DFT results

Crystal & Space group & Case & Theory & Result \\
\hline
SrCu7P8N16 & I-4 & (114) surface & r²SCAN & surface energy per unit area 0.45 J/m^2 \\
Cr8Ru & #139 & - & r²SCAN & crystal elongation from the Wulff construction 1.03; flatness of the Wulff polyhedron 1; Wulff-shape surface energy Σγ_hkl A_hkl/ΣA_hkl 2.54 J/m^2; energy of formation for a particle 5 nanometres in size 0.309 eV/atom \\
CuHg2GaS4 & #121 & no spin & HSE06 & theoretical Eg (direct) 1.11 eV; crystal density 6.18 g/cm3 \\
Y6BiO12 & R-3 & - & r²SCAN & V/N 13.9 Å^3/atom \\